formula & space group & case & functional & remark & top optical phonon [cm⁻¹] \\
\hline
PtO$_2$ & - & atomically thin sheet & GGA-PBEsol & without LO-TO splitting & 580 \\
tetragonal MnPd$_6$Ni$_5$ & P4/mmm & - & PET-OMat-S (machine-learned potential) & without LO-TO splitting & 260 \\
hexagonal AgNi$_3$InBi & P$\bar{6}$m2 & - & PET-OMat-S (machine-learned potential) & without LO-TO splitting & 213 \\
rhombohedral Al$_3$Ga$_2$P$_3$Sb$_2$ & R3m & - & SevenNet-l3i5 (machine-learned potential) & without LO-TO splitting & 417 \\
orthorhombic CaCuOTe & Pmmm & - & SevenNet-l3i5 (machine-learned potential) & without LO-TO splitting & 520 \\
InF3 & Pm-3m & -1% biaxial strain in the (110) plane & MACE-MPA-0+D3(BJ) (machine-learned potential) & without LO-TO splitting & 554 \\
monoclinic SnSiO$_4$ & P2 & - & SevenNet-0+D3(BJ) (machine-learned potential) & without LO-TO splitting & 1035 \\
rhombohedral Ga$_{13}$Ge$_2$ & R$\bar{3}$m & - & PET-OMAD-S (machine-learned potential) & without LO-TO splitting & 291 \\